{"formula": "CuPt-ordered GaAlAs₂", "xc": "PET-OMAD-S+D3(BJ) (machine-learned potential)", "energy of formation [eV per atom]": -0.31}